Relaxed structures from a DFT study of CN adsorbed on Al/Co-terminated CoAl(110) precovered with 6.6 AlCl per nm²

They can include metastable forms and reference structures, such as a clean host or a free molecule. Learned potentials proposed many of the starting structures, and made any amorphous part.

A slab (Al38CCl6Co32N), relaxed in rev-vdW-DF2 with the first 32 atoms held:
78
Lattice="9.8332 0 0 -3.2777 9.2708 0 0 0 22.5" pbc="T T F"
Al 0 0 6
Co 2.458 0 6
Al 4.917 0 6
Co 7.375 0 6
Co -0.819 2.318 6
Al 1.639 2.318 6
Co 4.097 2.318 6
Al 6.555 2.318 6
Al -1.639 4.635 6
Co 0.819 4.635 6
Al 3.278 4.635 6
Co 5.736 4.635 6
Co -2.458 6.953 6
Al 0 6.953 6
Co 2.458 6.953 6
Al 4.917 6.953 6
Co 0.819 1.159 8.007
Al 3.278 1.159 8.007
Co 5.736 1.159 8.007
Al 8.194 1.159 8.007
Al 0 3.477 8.007
Co 2.458 3.477 8.007
Al 4.917 3.477 8.007
Co 7.375 3.477 8.007
Co -0.819 5.794 8.007
Al 1.639 5.794 8.007
Co 4.097 5.794 8.007
Al 6.555 5.794 8.007
Al -1.639 8.112 8.007
Co 0.819 8.112 8.007
Al 3.278 8.112 8.007
Co 5.736 8.112 8.007
Al 0.006 0.001 10.021
Co 2.453 0.022 10.006
Al 4.93 0.019 10.023
Al 1.641 2.311 10.033
Co 4.077 2.331 10.035
Al 6.547 2.306 9.999
Co 9.011 2.306 10.024
Co 0.816 4.632 9.99
Al 3.277 4.641 10.021
Co 5.726 4.629 10.024
Al 8.191 4.631 9.997
Al -0.004 6.948 9.983
Co 7.372 6.949 9.99
Co 2.481 6.956 10.006
Al 4.91 6.953 10.033
Co 4.116 9.256 10.036
Al -0.006 3.502 11.942
Al 1.615 5.809 11.937
Al 6.58 5.797 11.943
Al -1.618 8.095 11.938
Co 0.795 8.079 11.932
Al 8.219 1.131 12.034
Co 5.759 1.196 12.022
Al 4.881 3.491 12.035
Al 3.321 1.108 12.104
Co 7.353 3.447 12.075
Co 2.428 3.499 12.106
Co -0.827 5.783 12.089
Al 3.214 8.137 12.103
Co 5.766 8.091 12.106
Co 0.825 1.162 12.161
Co 4.098 5.801 12.161
C 6.678 2.464 13.472
Al 0.123 7.127 13.909
Al 1.463 2.458 14.03
Al 8.178 4.612 13.961
Al 3.081 4.775 14.031
Al 5.106 6.835 14.03
Al -3.082 9.132 14.031
N 6.168 1.717 14.273
Cl -0.375 3.367 15.423
Cl 6.577 5.4 15.423
Cl 1.634 6.204 15.432
Cl -1.25 8.243 15.432
Cl 3.017 3.087 15.681
Cl 5.186 8.505 15.684

A slab (Al38CCl6Co32N), relaxed in rev-vdW-DF2 with the first 32 atoms held:
78
Lattice="9.8332 0 0 -3.2777 9.2708 0 0 0 22.5" pbc="T T F"
Al 0 0 6
Co 2.458 0 6
Al 4.917 0 6
Co 7.375 0 6
Co -0.819 2.318 6
Al 1.639 2.318 6
Co 4.097 2.318 6
Al 6.555 2.318 6
Al -1.639 4.635 6
Co 0.819 4.635 6
Al 3.278 4.635 6
Co 5.736 4.635 6
Co -2.458 6.953 6
Al 0 6.953 6
Co 2.458 6.953 6
Al 4.917 6.953 6
Co 0.819 1.159 8.007
Al 3.278 1.159 8.007
Co 5.736 1.159 8.007
Al 8.194 1.159 8.007
Al 0 3.477 8.007
Co 2.458 3.477 8.007
Al 4.917 3.477 8.007
Co 7.375 3.477 8.007
Co -0.819 5.794 8.007
Al 1.639 5.794 8.007
Co 4.097 5.794 8.007
Al 6.555 5.794 8.007
Al -1.639 8.112 8.007
Co 0.819 8.112 8.007
Al 3.278 8.112 8.007
Co 5.736 8.112 8.007
Co 2.456 -0.001 9.995
Al 4.915 0.01 10.02
Co 7.358 0.001 10.02
Co -0.82 2.316 9.995
Al 1.631 2.307 9.996
Co 4.119 2.322 10.01
Al 6.551 2.319 10.035
Al -1.629 4.638 10.02
Al 3.285 4.646 10.014
Co 5.746 4.619 10.03
Co 0.816 4.657 10.01
Co -2.452 6.938 10.02
Al 0.003 6.95 10.034
Co 2.439 6.958 10.03
Al 4.915 6.951 9.986
Al 6.555 9.27 10.004
Al 3.254 1.179 11.948
Co 2.437 3.446 11.938
Al 0.026 3.461 11.948
Al 8.228 1.158 11.954
Al 6.579 5.747 12.014
Co 4.156 5.878 12.032
Al -1.651 8.143 11.954
Al 3.226 8.118 12.014
Co 5.741 8.119 11.994
Al 4.859 3.508 12.102
Co 7.422 3.459 12.099
Al 1.688 5.75 12.102
Co 0.787 8.15 12.099
Co 0.802 1.135 12.153
Co 5.758 1.175 12.171
Co -0.812 5.82 12.171
C 4.806 6.797 13.427
Al 1.77 2.503 13.929
Al 4.754 0.158 14.028
Al 6.774 2.239 14.036
Al -1.436 4.535 14.028
Al -0.147 7.133 14.036
N 5.381 7.611 14.137
Al 6.501 9.194 14.081
Cl 3.34 1.64 15.436
Cl 0.432 3.696 15.436
Cl 8.235 1.001 15.502
Cl -1.802 8.098 15.502
Cl 6.797 4.014 15.652
Cl 1.519 7.747 15.652

A slab (Al38CCl6Co32N), relaxed in rev-vdW-DF2 with the first 32 atoms held:
78
Lattice="9.8332 0 0 -3.2777 9.2708 0 0 0 22.5" pbc="T T F"
Al 0 0 6
Co 2.458 0 6
Al 4.917 0 6
Co 7.375 0 6
Co -0.819 2.318 6
Al 1.639 2.318 6
Co 4.097 2.318 6
Al 6.555 2.318 6
Al -1.639 4.635 6
Co 0.819 4.635 6
Al 3.278 4.635 6
Co 5.736 4.635 6
Co -2.458 6.953 6
Al 0 6.953 6
Co 2.458 6.953 6
Al 4.917 6.953 6
Co 0.819 1.159 8.007
Al 3.278 1.159 8.007
Co 5.736 1.159 8.007
Al 8.194 1.159 8.007
Al 0 3.477 8.007
Co 2.458 3.477 8.007
Al 4.917 3.477 8.007
Co 7.375 3.477 8.007
Co -0.819 5.794 8.007
Al 1.639 5.794 8.007
Co 4.097 5.794 8.007
Al 6.555 5.794 8.007
Al -1.639 8.112 8.007
Co 0.819 8.112 8.007
Al 3.278 8.112 8.007
Co 5.736 8.112 8.007
Co 2.457 0.021 10.002
Al 4.932 0.017 10.004
Al 1.64 2.312 10.03
Co 4.076 2.34 10.044
Al 6.553 2.318 9.979
Co 9.011 2.289 10.041
Co 0.814 4.631 9.99
Al 3.273 4.643 10.02
Co 5.713 4.625 10.037
Al 8.188 4.622 10.002
Co -2.455 6.944 9.99
Al 0.001 6.95 9.979
Co 2.484 6.957 10.003
Al 4.913 6.953 10.031
Al -3.268 9.267 10.022
Co 4.124 9.26 10.049
Co 5.796 1.225 11.943
Al -0.014 3.492 11.939
Al 1.618 5.815 11.931
Al 6.584 5.786 11.94
Al -1.604 8.093 11.933
Co 0.808 8.089 11.929
Co 7.36 3.461 12.042
Al 3.325 1.112 12.079
Al 8.258 1.087 12.129
Co 2.408 3.507 12.099
Al 4.832 3.506 12.107
Co -0.809 5.798 12.079
Al 3.225 8.144 12.091
Co 5.793 8.069 12.099
Co 0.847 1.149 12.153
Co 4.087 5.811 12.154
C 7.01 1.949 13.443
N 5.958 2.648 13.461
Al 0.143 7.149 13.904
Al 1.47 2.453 14.017
Al -1.577 4.674 13.952
Al 3.063 4.787 14.026
Al 5.112 6.825 14.015
Al -3.065 9.116 14.027
Cl -0.363 3.377 15.418
Cl 6.6 5.356 15.393
Cl 1.643 6.218 15.44
Cl -1.239 8.24 15.441
Cl 3.018 3.09 15.68
Cl 5.203 8.466 15.694
